compound & symmetry & case & theory & result \\
\hline
Nb3CN2 & C2/m & (1 0 0) surface, 9.4 Å thick & DFT (PBEsol) & mean distance to the nearest neighbour 2.101 Å; distance between the film's outermost nuclei 7.921 Å; shortest distance between two atoms 2.042 Å \\
NaCl-type SnSb & - & (0 0 1) surface, 12.2 Å thick & DFT (PBEsol) & mean distance to the nearest neighbour 2.953 Å; distance between the film's outermost nuclei 9.918 Å; shortest distance between two atoms 2.945 Å \\
Sn & - & (100) film, about 12 Å thick, with In for the outermost Sn & DFT (PBE) & mean distance to the nearest neighbour 3.026 Å; height between the outermost atoms 8.495 Å; distance from a replaced site to the nearest atom of the rest of the film 3.246 Å \\
1T-HfS2 & P-3m1 & two-dimensional (2D) nanosheet, 3-layer stack & PBE+D3(BJ) & mean distance to the nearest neighbour 2.538 Å; height between the outermost atoms 14.46 Å; mean spacing of the layers 5.772 Å \\
Ru2PAs & Pmc2_1 & (0 1 0) surface, 19.4 Å thick & DFT (PBE) & mean distance to the nearest neighbour 2.308 Å; distance between the film's outermost nuclei 18.16 Å; shortest distance between two atoms 2.199 Å \\
InGaAlSb3 & Imm2 & (1 0 0) surface, 11.1 Å thick & DFT (PBEsol) & mean distance to the nearest neighbour 2.679 Å; distance between the film's outermost nuclei 9.608 Å; shortest distance between two atoms 2.615 Å \\
Mg2Zn2S3Se & P3m1 & (11-20) surface, 3.9 Å thick & r2SCAN meta-GGA & mean distance to the nearest neighbour 2.305 Å; distance between the film's outermost nuclei 2.517 Å; shortest distance between two atoms 2.247 Å \\
CoCu & C2/m & (1 0 0) surface, 20.6 Å thick & DFT (PBE) & mean distance to the nearest neighbour 2.431 Å; distance between the film's outermost nuclei 18.63 Å; shortest distance between two atoms 2.316 Å \\